Simulation summary

crystal; symmetry; system; method; remark; CBM effective mass [m0]
ScCu3Se3; R-3; at p = 10 GPa; DFT-PBEsol; -; 0.73
Sc7InN8; C2/m; -; DFT-PBE; doubtful; 0.28
TiSnS4; P3m1; at p = 0.5 GPa; GLLB-SC; -; 0.80
monoclinic HfO2; P21/c; +2% uniaxial strain along [010]; DFT-PBE; -; 1.25
MgZnO2; R3m; at p = 8 GPa; DFT (r2SCAN); -; 0.30
WSSe; P-6m2; -3% isotropic strain within the (0001) plane; SCAN; -; 0.39
wurtzite AlN; -; at p = 12 GPa; DFT-PBE; -; 0.32
MgCd3ZnTe5; Cm; +1% isotropic strain within the (001) plane; DFT (r2SCAN); -; 0.12
ZrOS; P3m1; -; DFT (r2SCAN); -; 1.22
W3MoO12; I4mm; -2% isotropic strain within the (001) plane; PW91; doubtful: the gap is so narrow that the bands may be inverted; 0.23
c-ZrO2; -; -; LDA (VWN); -; 0.77
In5GaAs2P4; P1; -3% [010] uniaxial strain; PBE+D3; -; 0.04
Ta3VO10; Amm2; +1.6% biaxial strain in (001), no Poisson relaxation; DFT-PBEsol; doubtful; 1.21
Y4InN5; Immm; at the lattice parameters of Sc4InN5; DFT (LDA); doubtful: the gap is so narrow that the bands may be inverted; 0.18
CdI2-type HfS2; -; +1% [1-100] uniaxial strain; DFT (LDA); doubtful; 0.52
KBiHf2O6; Pmm2; +3% [010] uniaxial strain; DFT-PBE; doubtful; 1.25
AgAuO; Cmme; -; DFT-PBE; -; 0.44
Li2ScAsS4; C2/m; -; DFT (r2SCAN); doubtful; 0.96
Bi2Sb2S3Se3; R3m; +1.5% [1-100] uniaxial strain; r2SCAN+D3(BJ); -; 0.21
Cs2NaYCl6; Fm-3m; on the lattice of Cs2NaLaCl6; DFT-PBE; -; 2.03
Cd2ZnTe3; Cm; ordered, space group Cm; PBE+D3; -; 0.07
YLuF6; P2/m; -; LAK; -; 0.54
Sn4S5Se3; R3m; -2.25% uniaxial strain along [1-100], other dimensions held; DFT-PBEsol; -; 0.31
BAlN2; P-4m2; -1.5% biaxial strain in (001), no Poisson relaxation; DFT (r2SCAN); -; 0.41
K2SbNbO6; P4/mmm; -; DFT-PBEsol; -; 0.23
HfSiO4; Fmmm; -1.6% [010] uniaxial strain; DFT-PBEsol; -; 0.77
Pb2BiNbO6; I4/m; -; mBJ; -; 0.52
GePb2O6; C222; -; DFT (r2SCAN); -; 0.35
SnSi4Ge5; I-4; uniaxial [001] strain of +1.6%, laterally clamped; DFT (LDA); -; 0.26
Ga4TeSe3; P3m1; +1% uniaxial strain along [0001]; DFT-PBEsol; -; 0.08
InGaS2; P-6m2; -; DFT (r2SCAN); -; 0.19
Sc2InN3; P-3m1; +1% [0001] uniaxial strain; DFT (LDA); -; 0.51